Simulation summary

| compound | symmetry | system | method | remark | result |
|---|---|---|---|---|---|
| trigonal SnSi2 | P3m1, #156 | - | DFT-PBE | - | energy of formation 0.16 eV per atom |
| monoclinic SnTiSe4 | P2/m, #10 | 2D sheet, 4-layer slab | PBE+D3(BJ) | - | work function 5.71 eV |
| orthorhombic Fe2Mn2NbTi | Cmc2_1, #36 | - | DFT-PBEsol | doubtful: it includes the strain energy of another functional's geometry | energy of mixing from TiNbFe4 and TiNbMn4 in the P63mc structure 5.555 meV/atom |
| trigonal WSeTe | P-3m1, #164 | 2D sheet, 3-layer slab | DFT (LDA) | - | mean electron mass 0.31 electron masses |
| 3R-WS2 | R3m, #160 | 2D sheet, 2-layer slab | optB88-vdW | - | cleavage energy 0.46 J/m² |
| trigonal AlGaIn2N4 | P3m1, #156 | neutral V_Al defect, relative to the pure elements, supercell of 32 atoms | PET-OMat-S+D3(BJ) (machine-learned potential) | - | defect formation energy 8.31 eV |
| ZrPtGe | F-43m | - | DFT-PBEsol | - | lattice constant a 6.128 Å; density 10.36 g/cm³; mean distance to the nearest neighbour 2.654 Å; shortest distance between two atoms 2.654 Å |
| Hf3Zr2TiC3N3 | P31m | - | rVV10 | - | density of states within about 0.4 eV of the Fermi level 0.331 states/eV per atom |
| orthorhombic Cd3F2BrCl3 | Fmm2, #42 | - | DFT-PBE | - | energy of mixing from Cd3F2Br4 and Cd3F2Cl4 in the I4/mmm structure 0.375 meV/atom |
| PdSe | P63/mmc | - | DFT-PBEsol | - | density of states within about 0.2 eV of the Fermi level 0.488 states/eV per atom; mean Fermi velocity 4.437 10⁵ m/s |
| tetragonal LiInO | P4/mmm, #123 | neutral V_Li defect, relative to the pure elements, supercell of 24 atoms | rev-vdW-DF2 | doubtful: it includes the strain energy of another functional's geometry | defect formation energy 3.06 eV |
| monoclinic SnZnO3 | C2/m, #12 | - | DFT-PBE | - | volume 13.3 Å³ per atom |